Computed values

crystal & space group & system & functional & result \\
\hline
ErVC$_{2}$ & #166 & - & SevenNet-0 (machine-learned potential) & lowest optical phonon at the zone centre (negative if imaginary) 96.17 cm⁻¹ \\
K$_{6}$ZnS$_{4}$ & #186 & uniaxial strain ∥ [11-20]: -1.5% & HSE06@PBE & calculated smallest direct gap 3.090 eV \\